[HSE06] Cr2Tl3NaO8 [P-3m1]: theoretical smallest direct gap = 3.51 eV, theoretical band gap with SOC = 3.21 eV, theoretical E_g^dir (with SOC) = 3.41 eV
[HSE06] NbInSrO5 [C2/c]: theoretical smallest direct gap = 4.20 eV, theoretical band gap with SOC = 4.18 eV
[HSE06] BaLiB9O15 [R3c]: theoretical smallest direct gap = 7.45 eV, theoretical band gap with SOC = 7.45 eV
[HSE06] W2AgO2F9 [P2/c]: theoretical smallest direct gap = 4.80 eV, theoretical band gap with SOC = 4.58 eV, theoretical E_g^dir (with SOC) = 4.62 eV